HfN (I4/mmm), neutral Hf vacancy defect (Vac$_{Hf}$), under +0.75% of biaxial strain in the (001) plane, 32-atom cell / DFT-PBE / average nearest-neighbor outward relaxation at the defect site 0.060 Å / maximum host-atom displacement 0.066 Å
PbF2 (Fm-3m), (111) surface, 13.8 Å film / DFT-PBE / average nearest-neighbour interatomic distance 2.507 Å / slab thickness between the outermost nuclei 11.74 Å / smallest interatomic separation 2.474 Å
CrAgTe$_{2}$ (R3m), (11-20) slab, 6.2 Å film / DFT-PBE / specific surface energy 0.35 J m⁻²
MoWSi$_{4}$ (P4/mmm), (110) slab, 9.0 Å film / optB88-vdW / average DOS within approximately ±0.2 eV of the Fermi level 0.454 states/eV per atom
AlIn$_{2}$Cu$_{3}$O$_{6}$ (C2/m), (100) slab, 15.2 Å film / RPBE / ionization potential 4.72 eV
PdPt (P4/nmm), (100) surface, 6.9 Å film / DFT-r2SCAN / average DOS within approximately ±0.2 eV of the Fermi level 1.745 states/eV per atom
TaHfTe$_{4}$ (P2/m), substitutional Sb impurity at the Te site (Sb$_{Te}$) (next to 2 Hf and 1 Ta), 1 in 16 / rev-vdW-DF2 / average DOS within approximately ±0.4 eV of the Fermi level 0.485 states/eV per atom
BeCdSeTe (P3m1), (11-20) slab, 6.2 Å film / PBE0@PBE / ionization potential 6.60 eV